| compound | symmetry | system | method | remark | result |
|---|---|---|---|---|---|
| HfMoN$_2$ | No. 187 | - | GGA-PBEsol | - | mean atomic volume 10.7 Å³/atom |
| Sc$_2$AlGa$_3$N$_6$ | No. 10 | - | GGA-PBEsol | - | lowest optical phonon frequency at Γ (imaginary shown as negative) 115.2 1/cm; mean clamped-ion dielectric constant 8.874; n$_∞$ (orientational average) 2.979 |
| Ta2NbCN2 | Imm2 | -2% biaxial strain in the (001) plane | GGA-PBE | - | a 5.754 Å; b 9.047 Å; lattice parameter c 5.301 Å; ρ 11.91 g cm⁻³; nearest-neighbor distance averaged over all atoms 2.086 Å; smallest first-neighbour distance of carbon 2.090 Å |
| Ag2TiMoO6 | P4/mmm | - | GGA-PBE | doubtful | density of electronic states g(E) within roughly 0.2 eV on either side of the Fermi level 0.148 states/eV per atom |
| LaInSb | No. 109 | 1 GPa | r²SCAN | - | mean atomic volume 30.6 Å³/atom |
| InGa$_2$N$_3$ | No. 156 | +2% biaxial strain parallel to (0001) | GGA-PBEsol | - | a 3.357 Å; lattice parameter c 16.03 Å; ρ 6.288 g cm⁻³; nearest-neighbor distance averaged over all atoms 1.981 Å; smallest first-neighbour distance of gallium 1.931 Å; longest Ga–neighbour distance in the first coordination sphere 2.023 Å |
| Pd$_3$Zn$_3$SnGe | No. 6 | +1.2% biaxial strain parallel to (001) | GGA-PBEsol | - | a 4.778 Å; b 4.523 Å; lattice parameter c 5.693 Å; ρ 9.541 g cm⁻³; nearest-neighbor distance averaged over all atoms 2.662 Å; smallest first-neighbour distance of germanium 2.670 Å |
| Y$_5$GaN$_6$ | No. 187 | - | AM05 | - | orientationally averaged effective hole mass (harmonic average) 0.298 m_0 |